PBEsol gives tetragonal Rb2Ca2SbBi (space group P4mm, no. 99) (remark: doubtful) a directionally averaged hole effective mass (harmonic mean) of 2.741 m_e.
LDA predicts that In2SeBr4 (space group I4/mmm) has a directionally averaged hole effective mass (harmonic mean) of 0.207 m_e, a G_Hill of 9.18 GPa, an E_VRH of 23.92 GPa, an elastic modulus C11 of 36.54 GPa and an elastic modulus C12 of 13.18 GPa.
HSE06 gives monoclinic Sc2SnS4 (space group C2/m, no. 12) a directionally averaged hole effective mass (harmonic mean) of 0.431 m_e.
r2SCAN gives orthorhombic Al3P2As (space group Imm2, no. 44) a directionally averaged hole effective mass (harmonic mean) of 0.366 m_e.
PBEsol gives trigonal Li2PbF6 (lithium hexafluoroplumbate) (space group P-31m, no. 162) (remark: doubtful) a directionally averaged hole effective mass (harmonic mean) of 5.689 m_e.
LDA gives orthorhombic Sb2Te3 (antimony telluride) (space group Fdd2, no. 43) (remark: doubtful: the gap is so narrow that the bands may be inverted) a directionally averaged hole effective mass (harmonic mean) of 0.169 m_e. In experiments on Sb2Te3 (R-3m), the hole mass is 0.34 m_e (lower valence band, pocket principal axis m2).
r²SCAN+D3(BJ)-ATM gives monoclinic CaHfSiO5 (space group C2/c, no. 15) (remark: doubtful) a directionally averaged hole effective mass (harmonic mean) of 1.298 m_e.
AM05 predicts that Pb2AlTaO6 (space group R-3) has a directionally averaged hole effective mass (harmonic mean) of 0.437 m_e.
r2SCAN gives monoclinic MnSbO2I (space group P2_1/m, no. 11) (remark: not the ground state; doubtful) a directionally averaged hole effective mass (harmonic mean) of 1.035 m_e.
MGGAC predicts that cubic ZrRuAl2 (space group F-43m, no. 216) has a directionally averaged hole effective mass (harmonic mean) of 0.459 m_e.
r2SCAN gives Ca2La2CuAgP4 (space group Cm) a directionally averaged hole effective mass (harmonic mean) of 0.377 m_e.
r2SCAN predicts that Ag3TaSe4 (space group P-43m) has a directionally averaged hole effective mass (harmonic mean) of 0.666 m_e.
PBEsol predicts that Li2Al2SeS3 (space group C2) (remark: doubtful) has a directionally averaged hole effective mass (harmonic mean) of 0.694 m_e.
PBEsol gives rhombohedral CdIn4P4S (space group R3m, no. 160) a directionally averaged hole effective mass (harmonic mean) of 0.138 m_e, a G_Hill of 29.11 GPa, an E_VRH of 76.03 GPa, an elastic modulus C11 of 111.7 GPa and an elastic modulus C12 of 45.50 GPa.
r2SCAN predicts that trigonal CaBi2O6 (space group P-31m, no. 162) has a directionally averaged hole effective mass (harmonic mean) of 3.598 m_e, a G_Hill of 43.52 GPa, an E_VRH of 112.6 GPa, an elastic modulus C11 of 199.3 GPa and an elastic modulus C12 of 103.2 GPa.
LDA predicts that orthorhombic Ga5N2P2As (space group Imm2, no. 44) has a directionally averaged hole effective mass (harmonic mean) of 0.169 m_e.
LDA+U predicts that trigonal CdZn7Te8 (space group P3m1, no. 156) has a directionally averaged hole effective mass (harmonic mean) of 0.320 m_e.
optB86b-vdW predicts that Ga2Al2As3Sb (space group C2) has a directionally averaged hole effective mass (harmonic mean) of 0.129 m_e.
r2SCAN gives orthorhombic In2Al2PSb3 (space group Pmm2, no. 25) (remark: doubtful) a directionally averaged hole effective mass (harmonic mean) of 0.157 m_e.
LAK gives monoclinic In4Al2AsPSb4 (space group C2, no. 5) a directionally averaged hole effective mass (harmonic mean) of 0.134 m_e.
r2SCAN gives rhombohedral ScIn3O6 (space group R3, no. 146) (remark: doubtful) a directionally averaged hole effective mass (harmonic mean) of 1.947 m_e.
PBEsol predicts that orthorhombic FrNa4Br5 (space group Immm, no. 71) (remark: doubtful) has a directionally averaged hole effective mass (harmonic mean) of 0.785 m_e.
EV93 predicts that MgAl2Se4 (space group P-42m) (remark: doubtful) has a directionally averaged hole effective mass (harmonic mean) of 0.958 m_e.
PBEsol gives cubic Ca2ScNbO6 (space group Fm-3m, no. 225) (remark: doubtful) a directionally averaged hole effective mass (harmonic mean) of 1.259 m_e.